Computed values

formula; symmetry; theory; result
Sr-Zn-In compound Sr3Zn2In9; Immm; r²SCAN; "average net Bader charge per Sr atom 1.34 e; average net Bader charge per Zn atom -0.25 e; average net Bader charge per In atom -0.39 e"
TiVCAs; P63mc; r²SCAN; "average net Bader charge per Ti atom 1.57 e; average net Bader charge per V atom 1.36 e; average net Bader charge per C atom -1.89 e; average net Bader charge per As atom -1.05 e"
Mg-Ag-Ga compound MgAg4Ga; P4/mmm; r²SCAN; "average net Bader charge per Mg atom 1.54 e; average net Bader charge per Ag atom -0.44 e; average net Bader charge per Ga atom 0.21 e"
Sr2AgN (strontium silver nitride); R3m; r²SCAN+rVV10; "average net Bader charge per Sr atom 1.36 e; average net Bader charge per Ag atom -0.78 e; average net Bader charge per N atom -1.94 e"
Au-Zn compound Au7Zn; Fm-3m; r²SCAN; "average net Bader charge per Au atom -0.10 e; average net Bader charge per Zn atom 0.67 e"
K2HgUI6; R3; r²SCAN+U; "average net Bader charge per K atom 0.85 e; average net Bader charge per Hg atom -0.02 e; average net Bader charge per U atom 2.04 e; average net Bader charge per I atom -0.62 e"
Ba2RhPdIn6; Immm; r²SCAN; "average net Bader charge per Ba atom 1.13 e; average net Bader charge per Rh atom -0.99 e; average net Bader charge per Pd atom -0.95 e; average net Bader charge per In atom -0.05 e"
Cd3(CO3)(SeO3)(OH)2; Pnma; r²SCAN+rVV10; "average net Bader charge per Cd atom 1.40 e; average net Bader charge per H atom 0.57 e; average net Bader charge per C atom 2.34 e; average net Bader charge per Se atom 2.05 e; average net Bader charge per O atom -1.21 e"
KCe2NbO6 (potassium cerium niobium oxide); C2/m; r²SCAN+U; "average net Bader charge per K atom 0.84 e; average net Bader charge per Ce atom 2.15 e; average net Bader charge per Nb atom 2.71 e; average net Bader charge per O atom -1.31 e"
BaMg8Ag4; I4/mmm; r²SCAN; "average net Bader charge per Ba atom 1.00 e; average net Bader charge per Mg atom 1.04 e; average net Bader charge per Ag atom -2.32 e"
Y6C2OSe3; C2/m; r²SCAN; "average net Bader charge per Y atom 1.79 e; average net Bader charge per C atom -2.37 e; average net Bader charge per O atom -1.57 e; average net Bader charge per Se atom -1.47 e"
Sc-Pt-Ga compound ScPtGa5; P4/mmm; r²SCAN; "average net Bader charge per Sc atom 1.44 e; average net Bader charge per Pt atom -1.42 e; average net Bader charge per Ga atom 0.00 e"
Na3Tl2NiO6 (sodium thallium nickel oxide); C2/m; r²SCAN+U; "average net Bader charge per Na atom 0.87 e; average net Bader charge per Tl atom 1.49 e; average net Bader charge per Ni atom 1.43 e; average net Bader charge per O atom -1.17 e"
K3TlF6 (potassium thallium fluoride); P2_1/c; r²SCAN; "average net Bader charge per K atom 0.90 e; average net Bader charge per Tl atom 1.91 e; average net Bader charge per F atom -0.77 e"
Cu-Zn compound CuZn2; Pnma; r²SCAN; "average net Bader charge per Cu atom -0.19 e; average net Bader charge per Zn atom 0.09 e"
U2Ti3Si4 (uranium titanium silicide); P2_1/c; r²SCAN; "average net Bader charge per U atom 1.10 e; average net Bader charge per Ti atom 1.20 e; average net Bader charge per Si atom -1.46 e"
YCo2As2 (yttrium cobalt arsenide); I4/mmm; r²SCAN; "average net Bader charge per Y atom 1.72 e; average net Bader charge per Co atom -0.08 e; average net Bader charge per As atom -0.78 e"
CaYPt; P-62m; r²SCAN; "average net Bader charge per Ca atom 1.32 e; average net Bader charge per Y atom 1.43 e; average net Bader charge per Pt atom -2.75 e"
V12MoSn3; Pmmm; r²SCAN; "average net Bader charge per V atom 0.41 e; average net Bader charge per Mo atom -1.28 e; average net Bader charge per Sn atom -1.22 e"
CrSb2F; I4/mmm; r²SCAN; "average net Bader charge per Cr atom 0.75 e; average net Bader charge per Sb atom 0.05 e; average net Bader charge per F atom -0.85 e"
Cs5Au3F (cesium gold fluoride); I4/mcm; r²SCAN; "average net Bader charge per Cs atom 0.73 e; average net Bader charge per Au atom -0.93 e; average net Bader charge per F atom -0.89 e"
PdGa12Al6; R-3; r²SCAN; "average net Bader charge per Pd atom -0.61 e; average net Bader charge per Ga atom -0.41 e; average net Bader charge per Al atom 0.93 e"
Cs2Rb3AuP2; P63/mmc; r²SCAN+rVV10; "average net Bader charge per Cs atom 0.65 e; average net Bader charge per Rb atom 0.73 e; average net Bader charge per Au atom -0.72 e; average net Bader charge per P atom -1.37 e"
CoCuAs2O7; P1; r²SCAN+U; "average net Bader charge per Cu atom 1.29 e; average net Bader charge per Co atom 1.50 e; average net Bader charge per As atom 2.85 e; average net Bader charge per O atom -1.21 e"